Calculations on Li2AuGa [No. 216] with PBEsol + Boltzmann transport (remark: the same calculation in r2SCAN missed its lab check) yield an electron mean free path λ at 295 K, from the ρλ product and the phonon-limited resistivity of 10.8 nm and a current-weighted average mean free path of electrons at 295 K of 11.2 nm.
Calculations on D022 TaNi3 with r2SCAN with spin–orbit coupling + Boltzmann transport (remark: the same calculation in r2SCAN missed its lab check) yield a phonon-limited electron mean free path at 295 K along the a axis, calculated as ρλ divided by the phonon-limited resistivity of 14.4 nm, an electron mean free path in the c direction at 295 K, as the ρλ product over the electron-phonon resistivity of 12.7 nm, a current-weighted average electronic mean free path in the a direction at 295 K of 14.9 nm and a current-weighted electron mean free path along the c axis at 295 K of 13.9 nm.
With RPBE + Boltzmann transport, we obtain for L21 AgAuZn2 (remark: the same calculation in r2SCAN missed its lab check) an electron mean free path λ at 295 K, from the ρλ product and the phonon-limited resistivity of 10.4 nm and a current-weighted average mean free path of electrons at 295 K of 11.0 nm.
Calculations on YMgCu4 [No. 216] with r2SCAN with spin–orbit coupling + Boltzmann transport (remark: the same calculation in r2SCAN missed its lab check) yield an electron mean free path λ at 295 K, from the ρλ product and the phonon-limited resistivity of 9.89 nm and a current-weighted average mean free path of electrons at 295 K of 10.7 nm.
With RPBE + Boltzmann transport, we obtain for B19 WIr (remark: the same calculation in r2SCAN missed its lab check) a phonon-limited electron mean free path at 295 K along the a axis, calculated as ρλ divided by the phonon-limited resistivity of 5.92 nm, a phonon-limited electron mean free path at 295 K along the b axis, calculated as ρλ divided by the phonon-limited resistivity of 6.00 nm, an electron mean free path in the c direction at 295 K, as the ρλ product over the electron-phonon resistivity of 7.83 nm, a current-weighted average electronic mean free path in the a direction at 295 K of 7.22 nm, a current-weighted electron MFP along b at 295 K of 7.09 nm and a current-weighted electron mean free path along the c axis at 295 K of 8.72 nm.
Calculations on Al4Ca [No. 139] with PBEsol + Boltzmann transport (remark: the same calculation in r2SCAN missed its lab check) yield a phonon-limited electron mean free path at 295 K along the a axis, calculated as ρλ divided by the phonon-limited resistivity of 7.86 nm, an electron mean free path in the c direction at 295 K, as the ρλ product over the electron-phonon resistivity of 7.37 nm, a current-weighted average electronic mean free path in the a direction at 295 K of 8.72 nm and a current-weighted electron mean free path along the c axis at 295 K of 7.89 nm.
Calculations on V2B3 [No. 63] with r2SCAN + Boltzmann transport (remark: this method missed its lab check) yield a phonon-limited electron mean free path at 295 K along the a axis, calculated as ρλ divided by the phonon-limited resistivity of 8.12 nm, a phonon-limited electron mean free path at 295 K along the b axis, calculated as ρλ divided by the phonon-limited resistivity of 7.87 nm, an electron mean free path in the c direction at 295 K, as the ρλ product over the electron-phonon resistivity of 7.74 nm, a current-weighted average electronic mean free path in the a direction at 295 K of 9.04 nm, a current-weighted electron MFP along b at 295 K of 8.71 nm and a current-weighted electron mean free path along the c axis at 295 K of 8.73 nm.
With r2SCAN + Boltzmann transport, we obtain for Mg2Ni3Si Laves phase (remark: this method missed its lab check) a phonon-limited electron mean free path at 295 K along the a axis, calculated as ρλ divided by the phonon-limited resistivity of 11.7 nm, an electron mean free path in the c direction at 295 K, as the ρλ product over the electron-phonon resistivity of 13.3 nm, a current-weighted average electronic mean free path in the a direction at 295 K of 14.2 nm and a current-weighted electron mean free path along the c axis at 295 K of 14.6 nm.